First-principles data

Calculations on an In atom (bonded to 5 O; to 6 O without the defect; 2.47 Å from the defect) at an O vacancy holding one H (charge +1; as H on metal; the missing O was bonded to 3 In and 1 Zn; nearest metals Zn at 1.8 Å, In at 2.1 Å, In at 2.4 Å, In at 2.5 Å and Ga at 3.6 Å) in amorphous InGaZnO4 with r²SCAN (remark: not checked against measurements; a learned potential made the glass; without the cell's charged background, about 0.2 eV higher per unit of positive charge; with the core hole its sign may differ) yield an initial-state contribution to the In 1s binding energy shift from the average over In atoms in the defect-free film of 0.27 eV and an initial-state In 1s core-level shift (CLS) from the same atom's binding energy in the pristine structure of 0.39 eV.